Simulation summary

Crystal, measured, Theory, Formation energy [eV per atom]
ordered chalcopyrite ZnSnP₂, formation enthalpy = -0.224 eV/atom, B3LYP, -0.29